Simulation summary

Calculations on the Co_Cu–Co_Cu defect pair in copper in Fm-3m, cubic (108-site supercell, 3.58 Å apart, on lattice sites 3.57 Å apart, sharing 4 host neighbours, parallel moments) with DFT-r2SCAN (remark: not checked against measurements; a lower filling of the d orbitals may be missing) yield an energy of the antiparallel-moment state relative to this magnetic state of 0.019 eV.